Calculated properties

Calculations on one Sn atom on free-standing pristine monolayer 1T-HfSe2 with rev-vdW-DF2 on r2SCAN+rVV10 geometries (remark: not checked against measurements; may not be converged; assumes that the spin changes freely) yield an Eb for penetration through the sheet, from the landing site of 3.26 eV.